Calculated properties

PaIrSi3 (space group I4mm) by DFT-r2SCAN → V/N 17 Å³ per atom
Ge1 Li1 Rh2 (space group Fm-3m), H_i by DFT-PBEsol → H binding energy (one added atom) -0.48 eV, relaxation volume Ω_rel of an interstitial hydrogen atom 3.8 Å³, H-induced change in net cell magnetic moment (one atom added) 0.00 μB
(001)-oriented As1 Pa1 Se1 surface (space group P4/nmm) by r2SCAN+rVV10 → γ_surf 0.6 J m⁻²
Bi1 Ca1 Cs1 (space group P4/nmm) by r2SCAN+rVV10 → net spin moment 0.0 Bohr magnetons per atom
atom of zinc dislodged from its site in a GaP lattice held at −2% strain by PBEsol Born-Oppenheimer dynamics with relativistic knock-on kinematics → minimum electron energy for atomic displacement 166 keV
Al6 C4 Mg1 O4 Si1 (space group P3m1) by an optimally tuned hybrid (PBE-based) → offset of the lowest direct gap above the band gap, calculated with the optimally tuned hybrid 0.00 eV, tuned fraction of short-range exact exchange 26.2 %, spread of the Wannier function used for tuning 1.90 Å²
(0001)-oriented cadmium dichloride surface (space group R-3m) by r2SCAN+rVV10 → ionization potential (semilocal DFT) 8.26 eV, χ (semilocal DFT) 4.15 eV
Ba1 F6 Nb1 (space group R-3m) by DFT-r2SCAN → theoretical density 4.70 g/cc, formation energy with respect to competing phases 45 meV per atom, cohesive energy E_c 5.37 eV per atom
Si: the Si(001) surface with 1 As, 2 B and 2 H added, structure 6f424f by PBEsol → E − E_initial -3.95 eV
N1 Ra3 Sb1 (space group Pm-3m) by r2SCAN+rVV10 → theoretical E_g 0.0 eV
TiVS4 (space group C2/m) by r2SCAN+rVV10 → V/N 18 Å³ per atom
Al1 F6 Li1 Zn1 (space group P2) by DFT-r2SCAN → theoretical density 3.96 g/cc, formation energy with respect to competing phases 25 meV per atom, cohesive energy E_c 4.60 eV per atom